Calculated properties

4H-silicon carbide, Sc–C defect pair (Sc_Si–C_Si), 4H polytype, charge 0, spin 1/2, on the hexagonal site of Si and the quasi-cubic site of Si, about Cs symmetry, nucleus: Si with 4 C at 1.84 to 1.88 Å, 1.86 Å from the atom with the most spin, mean of 2 alike
functional: r2SCAN on HSE06 geometries
atomic spin population (Voronoi partitioning): 0.006 electrons

baddeleyite-type hafnium oxide, Sn–In defect pair (Sn_Hf–In_Hf), charge 0, spin 1/2, about C1 symmetry, nucleus: O with 3 Hf at 2.04 to 2.19 Å, 2.68 Å from the atom with the most spin
functional: r2SCAN on HSE06 geometries
remark: a lower, rearranged state exists
atomic spin population (Voronoi partitioning): 0.080 electrons

hexagonal La2O3 (P-3m1), Si on La's site next to a vacancy of O, charge +2, spin 1/2, on the O site with 6 La at a mean 2.73 Å, about Cs symmetry, nucleus: La with 6 O at 2.35 to 2.71 Å, with the most spin
functional: DD-PBE0 on HSE06 geometries
atomic spin population (Voronoi partitioning): 0.194 electrons

α-Al2O3 (R-3c), F on O's site next to N on O's site, charge -1, spin 1/2, about C1 symmetry, nucleus: F with 3 Al at 1.75 to 2.10 Å, part of the defect, 2.41 Å from the atom with the most spin
functional: r2SCAN on HSE06 geometries
remark: this charge is never the stable one
atomic spin population (Voronoi partitioning): 0.142 electrons

monoclinic zirconia (P2₁/c), Nb–Cl defect pair (Nb_Zr–Cl_O), charge -1, spin 1/2, on the O site with 3 Zr at a mean 2.09 Å, about C1 symmetry, nucleus: Zr with 6 O at 2.03 to 2.26 Å and 1 Cl at 2.61 Å, 3.62 Å from the atom with the most spin
functional: DD-PBE0 on HSE06 geometries
atomic spin population (Voronoi partitioning): 0.002 electrons

ZB indium phosphide, H–vacancy defect pair (Hᵢ–V_P), charge +1, spin 1/2, about Cs symmetry, nucleus: In with 4 P at 2.56 to 2.57 Å, 4.26 Å from the atom with the most spin
functional: r2SCAN on HSE06 geometries
remark: this charge is never the stable one
atomic spin population (Voronoi partitioning): 0.014 electrons

HZO (Pc), vacancy–Ta defect pair (V_O–Ta_Hf), polar orthorhombic phase, Hf and Zr in alternate (001) planes, charge -2, spin 1/2, on the O site with 1 Hf and 2 Zr at a mean 2.11 Å, about C1 symmetry, nucleus: Ta with 5 O at 2.04 to 2.38 Å and 1 Zr at 2.83 Å, part of the defect and with the most spin
functional: r2SCAN on HSE06 geometries
atomic spin population (Voronoi partitioning): 0.590 electrons

bixbyite yttrium oxide, F–Ca defect pair (F_O–Ca_Y), charge -1, spin 1/2, on the Y site with 6 O at a mean 2.28 Å, about C1 symmetry, nucleus: F with 1 Ca at 2.30 Å and 3 Y at 2.34 to 2.42 Å, part of the defect, 2.34 Å from the atom with the most spin
functional: PBEsol on HSE06 geometries
atomic spin population (Voronoi partitioning): 0.082 electrons

diamond cubic Si (Fd-3m), In on Si's site next to S on Si's site, charge 0, spin 1/2, about C3v symmetry, nucleus: In with 3 Si at 2.52 Å and 1 S at 2.69 Å, part of the defect, 3.99 Å from the atom with the most spin
functional: r2SCAN on HSE06 geometries
remark: probably depends on the cell's size
atomic spin population (Voronoi partitioning): 0.015 electrons

hafnon (hafnium silicate), P–La defect pair (P_Si–La_Hf), charge -1, spin 1/2, about C1 symmetry, nucleus: P with 4 O at 1.58 to 1.68 Å, part of the defect and with the most spin
functional: r2SCAN on HSE06 geometries
remark: this charge is never the stable one
atomic spin population (Voronoi partitioning): 0.485 electrons

zinc-blende SiGe, Pd dopant on a Si site (Pd_Si), an ordered alloy, charge +1, spin 1/2, about C3v symmetry, nucleus: Ge with 4 Si at 2.40 Å, 3.86 Å from the atom with the most spin, mean of 3 alike
functional: PBEsol on HSE06 geometries
remark: sensitive to the k-mesh
atomic spin population (Voronoi partitioning): 0.028 electrons

wurtzite gallium nitride, W interstitial defect (Wᵢ), charge +2, spin 1, about Cs symmetry, nucleus: Ga with 4 N at 1.92 to 1.97 Å, 3.29 Å from the atom with the most spin, mean of 2 alike
functional: DD-PBE0 on HSE06 geometries
atomic spin population (Voronoi partitioning): 0.012 electrons

diamond-cubic Ge (Fd-3m), Au on Ge's site, at the measured lattice, charge 0, spin 1/2, about Cs symmetry, nucleus: Ge with 4 Ge at 2.44 to 2.45 Å, 2.44 Å from the atom with the most spin, mean of 2 alike
functional: HSE06
remark: sensitive to the k-mesh
atomic spin population (Voronoi partitioning): 0.041 electrons
s-orbital spin population in the atom's PAW sphere: 0.002 electrons
p-orbital spin population in the atom's PAW sphere: 0.019 electrons
d-projected spin magnetization within the atom's PAW sphere: 0.003 electrons

alpha-quartz silica, Ga–As defect pair (Ga_Si–As_Si), charge +1, spin 1/2, about C1 symmetry, nucleus: Si with 4 O at 1.59 to 1.70 Å, 1.7 Å from the atom with the most spin
functional: r2SCAN on HSE06 geometries
remark: HSE06, which gave the structure, may spread the hole too far
atomic spin population (Voronoi partitioning): -0.015 electrons

Si2N2O (Cmc21), Cr on Si's site, charge -2, spin 2, about C1 symmetry, nucleus: Cr with 1 O at 1.90 Å and 3 N at 1.97 to 2.10 Å, part of the defect and with the most spin
functional: HSE06
atomic spin population (Voronoi partitioning): 3.615 electrons
s-orbital spin population in the atom's PAW sphere: 0.035 electrons
p-orbital spin population in the atom's PAW sphere: 0.052 electrons
d-projected spin magnetization within the atom's PAW sphere: 3.452 electrons